First-principles data

Task: estimate the MACE-MPA-0 (machine-learned potential) result for Mg2Sc2Ni intermetallic [I4/mmm] (biaxially strained by +2% in the (001) plane, cell otherwise fixed).
Answer: strain energy per atom 6.736 meV per atom and mean in-plane normal stress in the tension-positive convention 2.541 GPa

Task: estimate the r2SCAN+rVV10 result for tetragonal BaPbO3 [I4/mcm] (+2% biaxial strain in the (100) plane, other dimensions held).
Answer: strain energy per atom 10.62 meV per atom and mean in-plane normal stress in the tension-positive convention 5.164 GPa

Q: What does DFT-LDA give for tetrataenite (FeNi) (+3% uniaxial deformation along [100], cell otherwise fixed) (remark: doubtful)?
A: The strain energy per atom is 11.36 meV per atom.

Task: estimate the DFT-LDA result for silver aluminum selenide [P3m1] (-1.5% (0001) biaxial strain).
Answer: strain energy per atom 3.883 meV per atom and mean in-plane normal stress in the tension-positive convention -2.040 GPa

Q: What does MACE-MPA-0 (machine-learned potential) give for In2Ga2S5Se [C2] (-1.5% uniaxial strain along [100])?
A: The strain energy per atom is 0.954 meV per atom and the uniaxial normal stress (compression negative) is -0.962 GPa.

Q: What does rVV10 give for the strontium indium iodide SrIn2I4 [C2/m] (-1.6% (010) biaxial strain)?
A: The strain energy per atom is 1.510 meV per atom and the mean in-plane normal stress in the tension-positive convention is -0.369 GPa.

Task: estimate the DFT-LDA result for MgLaCu2 intermetallic [Fm-3m] (biaxially strained by +3.6% in the (111) plane, cell otherwise fixed) (remark: doubtful).
Answer: strain energy per atom 17.06 meV per atom

Task: estimate the vdW-DF-C09 result for Cu2GeSSe2 [Cmc2_1] (-1.2% (010) biaxial strain).
Answer: strain energy per atom 2.075 meV per atom and mean in-plane normal stress in the tension-positive convention -1.373 GPa

Q: What does r2SCAN meta-GGA give for Al2AsGaP2 [P3m1] (uniaxial strain ∥ [11-20]: +1%)?
A: The strain energy per atom is 0.847 meV per atom and the uniaxial normal stress (compression negative) is 1.305 GPa.

Task: estimate the PET-MAD-S 1.6 (machine-learned potential) result for TaNbCuAl3 [R3m] (+1% uniaxial strain along [1-100]).
Answer: strain energy per atom 1.250 meV per atom and uniaxial normal stress (compression negative) 2.630 GPa

Q: What does r2SCAN meta-GGA give for the lead titanium tin oxide PbTi2SnO6 [Amm2] (+3.6% (001) biaxial strain)?
A: The strain energy per atom is 16.28 meV per atom and the mean in-plane normal stress in the tension-positive convention is 5.406 GPa.

Task: estimate the MACE-MPA-0 (machine-learned potential) result for the barium bismuth aluminum oxide BaBi2Al2O7 [R32] (+0.75% (0001) biaxial strain).
Answer: strain energy per atom 0.821 meV per atom and mean in-plane normal stress in the tension-positive convention 0.935 GPa